First-principles data

## film of PbZrO3 (001) (Pbam) on AlSb (100) (F-43m)
r2SCAN+rVV10 with HSE06 band edges results
valence band offset (PbZrO3 relative to AlSb): -2.79 eV
conduction band offset (PbZrO3 relative to AlSb): -0.806 eV

## film of LaAsTe (100) (Pnma) on RbErS2 (0001) (R-3m), lattice match 2
r2SCAN+rVV10 with HSE06 band edges results
remark: 4f levels left out
valence band offset (LaAsTe relative to RbErS2): 2.48 eV
conduction band offset (LaAsTe relative to RbErS2): -0.227 eV

## Fm-3m Mg2Si(111) on Cmc21 ZrGeTe4(010)
r2SCAN+rVV10 with HSE06 band edges results
valence band offset (Mg2Si relative to ZrGeTe4): 0.188 eV
conduction band offset (Mg2Si relative to ZrGeTe4): 0.0878 eV

## film of NaMgAs (001) (P4/nmm) on ZnFe2O4 (100) (Fd-3m)
r2SCAN+rVV10 with HSE06 band edges results
valence band offset (NaMgAs relative to ZnFe2O4): 1.73 eV
conduction band offset (NaMgAs relative to ZnFe2O4): 0.598 eV

## I41/amd TiO2(101) on Pnma MoO3(100), fit 2
r2SCAN+rVV10 with HSE06 band edges results
valence band offset (TiO2 relative to MoO3): 1.66 eV
conduction band offset (TiO2 relative to MoO3): 2.05 eV

## film of AlInAs2 (100) (P-4m2) [zincblende (110)] on Ba2ZnAs2 (010) (Ibam), lattice match 3
r2SCAN+rVV10 with HSE06 band edges results
valence band offset (AlInAs2 relative to Ba2ZnAs2): -0.0652 eV
conduction band offset (AlInAs2 relative to Ba2ZnAs2): 0.216 eV

## film of LaOBr (001) (P4/nmm) on PbClF (001) (P4/nmm)
r2SCAN+rVV10 with HSE06 band edges results
valence band offset (LaOBr relative to PbClF): 0.545 eV
conduction band offset (LaOBr relative to PbClF): 1.28 eV

## film of TiPtSn (110) (F-43m) on Na2PtO2 (001) (Immm), lattice match 2
r2SCAN+rVV10 with HSE06 band edges results
valence band offset (TiPtSn relative to Na2PtO2): 0.981 eV
conduction band offset (TiPtSn relative to Na2PtO2): -1.00 eV

## film of GaN (11-20) (P63mc) on Ba3SiO5 (110) (I4/mcm)
r2SCAN+rVV10 with HSE06 band edges results
valence band offset (GaN relative to Ba3SiO5): 0.622 eV
conduction band offset (GaN relative to Ba3SiO5): -1.12 eV

## film of GaN (110) (F-43m) on MgTa2O6 (100) (P42/mnm)
r2SCAN+rVV10 with HSE06 band edges results
valence band offset (GaN relative to MgTa2O6): 1.37 eV
conduction band offset (GaN relative to MgTa2O6): -0.0674 eV

## film of Ca4As2O (101) (I4/mmm) on BaTe3 (100) (P-421m)
r2SCAN+rVV10 with HSE06 band edges results
valence band offset (Ca4As2O relative to BaTe3): 0.679 eV
conduction band offset (Ca4As2O relative to BaTe3): 1.16 eV

## film of RbI (110) (Fm-3m) on K3AuO (110) (Pm-3m), lattice match 2
r2SCAN+rVV10 with HSE06 band edges results
valence band offset (RbI relative to K3AuO): -3.09 eV
conduction band offset (RbI relative to K3AuO): 0.108 eV

## film of GaP (110) (F-43m) on CaTe (100) (Fm-3m)
r2SCAN+rVV10 with HSE06 band edges results
valence band offset (GaP relative to CaTe): -0.526 eV
conduction band offset (GaP relative to CaTe): -0.337 eV

## film of Sn2S3 (001) (Pnma) on Si3N4 (10-10) (P63/m)
r2SCAN+rVV10 with HSE06 band edges results
valence band offset (Sn2S3 relative to Si3N4): 1.55 eV
conduction band offset (Sn2S3 relative to Si3N4): -3.02 eV

## film of Na2HgO2 (110) (I4/mmm) on BaSnO3 (110) (Pm-3m)
r2SCAN+rVV10 with HSE06 band edges results
valence band offset (Na2HgO2 relative to BaSnO3): 0.521 eV
conduction band offset (Na2HgO2 relative to BaSnO3): 0.727 eV

## film of ZrO2 (101) (P42/nmc) on HfO2 (111) (Fm-3m)
r2SCAN+rVV10 with HSE06 band edges results
valence band offset (ZrO2 relative to HfO2): -0.691 eV
conduction band offset (ZrO2 relative to HfO2): -0.431 eV

## film of BaO (100) (Fm-3m) on BeTe (110) (F-43m)
r2SCAN+rVV10 with HSE06 band edges results
valence band offset (BaO relative to BeTe): 1.05 eV
conduction band offset (BaO relative to BeTe): 1.89 eV

## film of ZnTe (110) (F-43m) on K2PtS2 (011) (Immm)
r2SCAN+rVV10 with HSE06 band edges results
valence band offset (ZnTe relative to K2PtS2): -0.318 eV
conduction band offset (ZnTe relative to K2PtS2): -0.688 eV

## film of PbS (110) (Fm-3m) on La2Hf2O7 (110) (Fd-3m)
r2SCAN+rVV10 with HSE06 band edges results
valence band offset (PbS relative to La2Hf2O7): 2.35 eV
conduction band offset (PbS relative to La2Hf2O7): -3.11 eV

## I41/amd ZrSiO4(100) on P63/mmc InGaO3(0001)
r2SCAN+rVV10 with HSE06 band edges results
valence band offset (ZrSiO4 relative to InGaO3): 0.282 eV
conduction band offset (ZrSiO4 relative to InGaO3): 3.47 eV

## P-3m1 CaCd2P2(0001) on P63mc CdSe(10-10)
r2SCAN+rVV10 with HSE06 band edges results
valence band offset (CaCd2P2 relative to CdSe): 0.683 eV
conduction band offset (CaCd2P2 relative to CdSe): 0.844 eV

## Pbcn CaNb2O6(100) on P21 HfZrO4(102) [ferroelectric hafnia (210)]
r2SCAN+rVV10 with HSE06 band edges results
valence band offset (CaNb2O6 relative to HfZrO4): -0.298 eV
conduction band offset (CaNb2O6 relative to HfZrO4): -0.733 eV

## film of TiO2 (100) (P42/mnm) on CaTe (100) (Fm-3m)
r2SCAN+rVV10 with HSE06 band edges results
valence band offset (TiO2 relative to CaTe): -2.95 eV
conduction band offset (TiO2 relative to CaTe): -1.59 eV

## film of GeO2 (01-11) (P3121) on HgCdO2 (11-1) (C2/m), lattice match 2
r2SCAN+rVV10 with HSE06 band edges results
valence band offset (GeO2 relative to HgCdO2): -3.10 eV
conduction band offset (GeO2 relative to HgCdO2): 0.482 eV